Calculated properties

Fe5Ga2B2 in Cmce, (001) facet, 2 Fe termination above B
functional: r2SCAN
displacement of surface iron atoms away from the middle of the slab: -0.26 Å

C8H8Br2CoN2S2 in C2/c, (11-1) facet, H termination above H and C
functional: r2SCAN+rVV10
displacement of surface hydrogen atoms away from the middle of the slab: 0.28 Å

Sr2Bi2O2Se3 in C2/m, (20-1) surface, ending in Se over Bi
functional: r2SCAN
displacement of surface selenium atoms away from the middle of the slab: -0.13 Å

orthorhombic NaNH2, (111) facet, H termination above H and N
functional: r2SCAN
displacement of surface hydrogen atoms away from the middle of the slab: 0.05 Å

BiSc6S3 in P21/m, (100) facet, Bi termination above Sc
functional: r2SCAN
displacement of surface bismuth atoms away from the middle of the slab: -0.18 Å

TbPtIn in P-62m, (10-10) facet, Tb termination above Pt
functional: r2SCAN
displacement of surface terbium atoms away from the middle of the slab: -0.26 Å

LaRh2Si2 in I4/mmm, (101) facet, Si termination above Rh
functional: r2SCAN
displacement of surface silicon atoms away from the middle of the slab: -0.01 Å

TmCuGe in P63/mmc, (0001) facet, half a plane of Tm termination above CuGe
functional: r2SCAN
displacement of surface thulium atoms away from the middle of the slab: -0.34 Å

Ba3Sc2O7 in I4/mmm, (101) facet, half a plane of Ba termination above O, Ba and O
functional: r2SCAN
displacement of surface barium atoms away from the middle of the slab: -0.31 Å

Cr in Pm-3n, (110) surface, ending in half a plane of Cr over Cr
functional: r2SCAN
displacement of surface chromium atoms away from the middle of the slab: -0.28 Å

C8H11NO7 in P-1, (10-1) facet, H termination above H2O
functional: r2SCAN+rVV10
displacement of surface hydrogen atoms away from the middle of the slab: -0.41 Å

Sm5Ir2 in C2/c, (110) facet, Sm termination above Ir
functional: r2SCAN
displacement of surface samarium atoms away from the middle of the slab: -0.33 Å